Computed values

Q: What does SevenNet-l3i5 (machine-learned potential) give for a neutral lanthanum vacancy defect in lanthanum palladium nickel antimonide (La2Pd4NiSb3) (No. 115) (30-atom cell, from the pure elements)?
A: The defect formation energy is 3.6 eV.